monoclinic ZrO2 [P21/c], C on O's site next to a vacancy of O, charge -1, spin 1/2, on the O site with 4 Zr at a mean 2.21 Å and the O site with 3 Zr at a mean 2.09 Å, about C1 symmetry, nucleus: Zr with 5 O at 2.11 to 2.20 Å and 1 C at 2.12 Å, 4.15 Å from the atom with the most spin by HSE06 (remark: not checked against measurements; the sign means little, as η is near 1) -> quadrupolar coupling constant of ⁹¹Zr 59.8 MHz, asymmetry of the EFG tensor 0.98